Computed values

Pt5Cu3 (Cmmm) was studied in r²SCAN, where its avg. Bader vol. (Pt) equals 16.3 Å^3 and its avg. Bader vol. (Cu) equals 10.1 Å^3.
Within r²SCAN, tetragonal ordered Cu₃Ge₀.₇₅Si₀.₂₅ (P4/mmm, No. 123) is found to have a Vzz at the Si nucleus of -0.36 ×10²¹ V/m² and an EFG asymmetry (Si) of 0.00.
Within r²SCAN+U, Fe6O7F5 (C2) is found to have a number of electrons in occupied 3d states per Fe atom of 5.6, a VBM-referenced center of mass of the occupied Fe 3d partial DOS of -5.77 eV, a number of electrons in occupied 2p states per O atom of 5.1, a VBM-referenced center of mass of the occupied O 2p partial DOS of -2.68 eV, a number of electrons in occupied 2p states per F atom of 5.7 and a VBM-referenced center of mass of the occupied F 2p partial DOS of -4.57 eV.
Within r²SCAN, rhombohedral Y₆SbO₁₂ (R-3, No. 148) is found to have a calculated density of 5.46 g/cc.